We ran PBEsol ΔSCF on r2SCAN+rVV10 geometries on a C atom (bonded to H, C and N; 0.5 Å below the adsorbate-free surface's top heavy atom) of intact adsorbed imidazole on a-HfO2 functionalized with OH at 6.7 groups/nm² (adsorbate coverage of 0.84 per nm²) (remark: its lab check passed, but had no case like this; one small patch, and a learned potential made the glass) and found that its core-level C 1s binding energy (from the vacuum level of the adsorbate-free surface, calibrated to one measured line) is 290.51 eV.

When a C atom (in a molecule with no bond to the surface; bonded to O and Ru; C-O 1.17 Å, C-Ru 1.86 Å) of intact adsorbed tricarbonyl(1,3-cyclohexadiene)ruthenium on a-SiO2 functionalized with OH at 4.1 groups/nm² (adsorbate coverage of 0.69 per nm²) is calculated with PBEsol ΔSCF on r2SCAN+rVV10 geometries (remark: its lab check passed, but had no case like this; one small patch, and a learned potential made the glass; the surface is metastable, as it has a lower form), the core-level C 1s binding energy (from the vacuum level of the adsorbate-free surface, calibrated to one measured line) is 292.74 eV.

We ran PBEsol ΔSCF on r2SCAN+rVV10 geometries on a C atom (bonded to H and 2 C, and to Ti of the surface; one of 2 alike) of intact adsorbed benzaldehyde on TiN(100) (clean surface) (adsorbate coverage of 0.86 per nm²) (remark: its lab check passed, but had no case like this) and found that its core-level C 1s binding energy (from the Fermi level, calibrated to one measured line) is 284.17 eV.

We ran r2SCAN ΔSCF on r2SCAN+rVV10 geometries on a C atom (bonded to N and 2 C; one of 2 alike) of intact adsorbed benzotriazole on pristine p(2×2)-reconstructed Si(100) with buckled dimers (adsorbate coverage of 0.85 per nm²) (remark: its lab check passed, but had no case like this; less sure, as electrons probably drifted into a level that the hole pulls down) and found that its core-level C 1s binding energy (from the vacuum level of the adsorbate-free surface, calibrated to one measured line) is 291.01 eV.

When a C atom (in CO; bonded to O, and to Ni of the surface) of reacted Mo(CO)6 (split into C5MoO5 (on Ni and Si) and CO (on Ni)) on pristine (010) facet of Pnma NiSi (smallest lattice constant b) (adsorbate coverage of 0.89 per nm²) is calculated with PBEsol ΔSCF on r2SCAN+rVV10 geometries (remark: its lab check passed, but had no case like this; the thin slab distorts; the surface is metastable, as it has a lower form; other products may be lower), the core-level C 1s binding energy (from the Fermi level, calibrated to one measured line) is 286.33 eV.

When a C atom (bonded to N and C) of gaseous acetonitrile (MeCN) (isolated, in vacuum) is calculated with HSE06 ΔSCF on r2SCAN+rVV10 geometries, the core-level C 1s binding energy (from the vacuum level, calibrated to one measured line) is 292.83 eV and the core-level C 1s binding-energy shift (relative to C bonded to 4 H in gaseous CH4) is 1.99 eV.

We ran r2SCAN ΔSCF on r2SCAN+rVV10 geometries on a C atom (bonded to O and 2 C) of intact adsorbed acetylacetone (enol) on p(2×2)-O/Ir(111) (0.25 ML, fcc hollow) (adsorbate coverage of 0.98 per nm²) (remark: its lab check passed, but had no case like this; a bond of the surface opens) and found that its core-level C 1s binding energy (from the Fermi level, calibrated to one measured line) is 285.69 eV.

When a C atom (in CHO2; bonded to H and 2 O) of reacted HCOOH (split into CHO2 (on Zr) and H (on O)) on ZrO2(-111) (monoclinic, hydroxylated, bridging OH at 4.5 nm⁻²) (adsorbate coverage of 0.75 per nm²) is calculated with r2SCAN ΔSCF on r2SCAN+rVV10 geometries (remark: its lab check passed, but had no case like this; other products may be lower; less sure, as electrons probably drifted into a level that the hole pulls down), the core-level C 1s binding energy (from the vacuum level of the adsorbate-free surface, calibrated to one measured line) is 293.58 eV.

When a C atom (bonded to 3 H and C; one of 3 alike) of intact adsorbed tBuNH2 on bare Ru(0001) (coverage 0.99 per nm²) is calculated with r2SCAN ΔSCF on r2SCAN+rVV10 geometries (remark: its lab check passed, but had no case like this), the core-level C 1s binding energy (from the Fermi level, calibrated to one measured line) is 284.64 eV.

We ran PBEsol ΔSCF on r2SCAN+rVV10 geometries on a C atom (in C6H18N3Si; bonded to 3 H and N; one of 6 alike) of reacted SiH(NMe2)3 (split into C6H18N3Si (on Co) and H (on Co)) on bare Co(0001) (coverage 1.19 per nm²) (remark: its lab check passed, but had no case like this; other products may be lower; the hole is probably overscreened in this small cell; a charge-transfer final state, so the main line may lie higher) and found that its core-level C 1s binding energy (from the Fermi level, calibrated to one measured line) is 286.21 eV.

When a C atom (bonded to 2 O and C, and to W of the surface) of intact adsorbed EtCOOH on clean W(110) surface (adsorbate coverage of 0.88 per nm²) is calculated with r2SCAN ΔSCF on r2SCAN+rVV10 geometries (remark: its lab check passed, but had no case like this), the core-level C 1s binding energy (from the Fermi level, calibrated to one measured line) is 286.43 eV.

When a C atom (bonded to H and 2 C, and to Mo of the surface) of intact adsorbed CoCp2 on clean Mo(110) surface (adsorbate coverage of 0.89 per nm²) is calculated with r2SCAN ΔSCF on r2SCAN+rVV10 geometries (remark: its lab check passed, but had no case like this; partly dissociated, with a bond stretched by over 18%), the core-level C 1s binding energy (from the Fermi level, calibrated to one measured line) is 283.72 eV.

When a C atom (bonded to H, 2 C and Ru; the higher in binding energy of 2 such; one of 4 alike) of gaseous bis(ethylcyclopentadienyl)ruthenium (Ru(EtCp)2) (isolated molecule) is calculated with RPBE ΔSCF on r2SCAN+rVV10 geometries (remark: its lab check passed, but lacked some of these elements), the core-level C 1s binding energy (from the vacuum level, calibrated to one measured line) is 289.79 eV and the core-level C 1s binding-energy shift (relative to C bonded to 4 H in gaseous CH4) is -1.05 eV.

We ran r2SCAN ΔSCF on r2SCAN+rVV10 geometries on a C atom (bonded to 3 H and C) of gaseous N,N'-dimethylacetamidine (HMe-amd) (isolated, in vacuum) and found that its core-level C 1s binding energy (from the vacuum level, calibrated to one measured line) is 290.91 eV, its core-level C 1s binding-energy shift (relative to C bonded to 4 H in gaseous CH4) is 0.07 eV, its initial-state part of the C 1s shift (relative to C bonded to 4 H in gaseous CH4) is 0.70 eV and its final-state (screening) part of the C 1s shift (relative to C bonded to 4 H in gaseous CH4) is -0.63 eV.

When a C atom (bonded to N and 2 C) of intact adsorbed aniline on bare cubic TaN(100), distorted (coverage 0.65 per nm²) is calculated with RPBE ΔSCF on r2SCAN+rVV10 geometries (remark: its lab check passed, but had no case like this; the thin slab distorts; the surface is metastable, as it has a lower form; the slab is probably too thin, so it may be 0.4 eV off), the core-level C 1s binding energy (from the Fermi level, calibrated to one measured line) is 285.56 eV.

When a C atom (bonded to 3 H and C; one of 5 alike) of gaseous pentaethoxoniobium (Nb(OEt)5) (isolated molecule) is calculated with HSE06 ΔSCF on r2SCAN+rVV10 geometries (remark: its lab check passed, but lacked some of these elements), the core-level C 1s binding energy (from the vacuum level, calibrated to one measured line) is 290.33 eV and the core-level C 1s binding-energy shift (relative to C bonded to 4 H in gaseous CH4) is -0.51 eV.

When a C atom (in C4H12NSi; bonded to 3 H and N; one of 2 alike) of the adsorbed product of the step O-H* + SiMe2(NMe2)2 → O-SiMe2(NMe2)* + HNMe2 on hydroxylated α-Al2O3(0001), with 15.3 bridging OH per nm² (coverage 0.73 per nm²) is calculated with PBEsol ΔSCF on r2SCAN+rVV10 geometries (remark: its lab check passed, but had no case like this; the product may have lower forms), the core-level C 1s binding energy (from the vacuum level of the adsorbate-free surface, calibrated to one measured line) is 290.11 eV.

We ran r2SCAN ΔSCF on r2SCAN+rVV10 geometries on a C atom (bonded to 3 F and C; 2.9 Å above the adsorbate-free surface's top heavy atom) of intact adsorbed hexafluoroacetylacetone (enol) on (111)-oriented CoSi2 with a bare surface ending in the atomic planes Si, Co, Si (adsorbate coverage of 0.91 per nm²) (remark: its lab check passed, but had no case like this) and found that its core-level C 1s binding energy (from the Fermi level, calibrated to one measured line) is 291.21 eV.

We ran RPBE ΔSCF on r2SCAN+rVV10 geometries on a C atom (bonded to 3 F, and to Rh of the surface) of intact adsorbed CF3 on clean Rh(111) surface (adsorbate coverage of 1.01 per nm²) (remark: its lab check passed, but had no case like this) and found that its core-level C 1s binding energy (from the Fermi level, calibrated to one measured line) is 289.08 eV.

We ran r2SCAN ΔSCF on r2SCAN+rVV10 geometries on a C atom (in C2H6N; bonded to 3 H and N; one of 2 alike) of the adsorbed product of the step SiMe3(NMe2) → SiMe3* + NMe2* on clean rutile TiO2(110) (adsorbate coverage of 0.87 per nm²) (remark: its lab check passed, but had no case like this; the product may have lower forms) and found that its core-level C 1s binding energy (from the vacuum level of the adsorbate-free surface, calibrated to one measured line) is 291.07 eV.

When a C atom (bonded to 3 H and C) of gaseous butylphosphonic acid (BuPO3H2) (isolated molecule) is calculated with HSE06 ΔSCF on r2SCAN+rVV10 geometries, the core-level C 1s binding energy (from the vacuum level, calibrated to one measured line) is 290.64 eV and the core-level C 1s binding-energy shift (relative to C bonded to 4 H in gaseous CH4) is -0.20 eV.

We ran HSE06 ΔSCF on r2SCAN+rVV10 geometries on a C atom (in C3H9Si; bonded to 3 H and Si; one of 3 alike) of the adsorbed product of the step SiMe3(NMe2) → SiMe3* + NMe2* on InP(110) (clean surface) (adsorbate coverage of 0.68 per nm²) (remark: its lab check passed, but had no case like this; the product may have lower forms) and found that its core-level C 1s binding energy (from the vacuum level of the adsorbate-free surface, calibrated to one measured line) is 288.85 eV.

We ran PBEsol ΔSCF on r2SCAN+rVV10 geometries on a C atom (in C6H18HfN3; bonded to 3 H and N; C-N 1.48 Å; one of 5 alike) of the adsorbed product of the step Hf(NMe2)4 → Hf(NMe2)3* + NMe2* on AlN(10-10) (clean surface) (adsorbate coverage of 1.08 per nm²) (remark: its lab check passed, but had no case like this; the product may have lower forms) and found that its core-level C 1s binding energy (from the vacuum level of the adsorbate-free surface, calibrated to one measured line) is 290.77 eV.

When a C atom (bonded to 3 F and C; C-F 1.32 to 1.36 Å, C-C 1.55 Å) of intact adsorbed hexafluoroacetylacetone (enol) on NH2/NH-terminated β-Si3N4(0001) with 6.0 NH2 nm⁻² and 6.0 NH nm⁻² (adsorbate coverage of 0.67 per nm²) is calculated with PBEsol ΔSCF on r2SCAN+rVV10 geometries (remark: its lab check passed, but had no case like this; at best metastable, as a reacted form is lower; less sure, as electrons probably drifted into a level that the hole pulls down), the core-level C 1s binding energy (from the vacuum level of the adsorbate-free surface, calibrated to one measured line) is 295.69 eV.